Computed values

Within r2SCAN meta-GGA, orthorhombic IrCo₂Nb (space group #63) is found to have a cell volume per atom of 13.2 Å³ per atom. orthorhombic LiKO (space group #62) was studied in r2SCAN meta-GGA, where its cell volume per atom equals 14.9 Å³ per atom. orthorhombic CrCd₂LiF₈ (space group #65) was studied in r2SCAN+U, where its cell volume per atom equals 13.1 Å³ per atom. Within r2SCAN+rVV10, orthorhombic Te₃Se (space group #65) is found to have a cell volume per atom of 29.3 Å³ per atom. La2MgIrO6 (space group P21/c) was studied in r2SCAN meta-GGA, where its cell volume per atom equals 12.4 Å³ per atom. Within r2SCAN+rVV10, monoclinic C₁₂H₁₅ClO₃ (space group #4) is found to have a cell volume per atom of 8.4 Å³ per atom. cubic Ru₆Zr₂C (space group #225) was studied in r2SCAN meta-GGA, where its cell volume per atom equals 14.2 Å³ per atom. tetragonal Pd₃FeTi₄ (space group #123) was studied in r2SCAN meta-GGA, where its cell volume per atom equals 15.0 Å³ per atom. monoclinic Zn₂Sr₃Ge₄ (space group #12) was studied in r2SCAN meta-GGA, where its cell volume per atom equals 24.5 Å³ per atom. Within r2SCAN+rVV10, rhombohedral Sn₃SrI₈ (space group #166) is found to have a cell volume per atom of 42.1 Å³ per atom. Within r2SCAN+rVV10, Fr5AgPoO2 (space group P4/mmm) is found to have a cell volume per atom of 40.8 Å³ per atom. hexagonal AgScGe (space group #187) was studied in r2SCAN meta-GGA, where its cell volume per atom equals 18.8 Å³ per atom.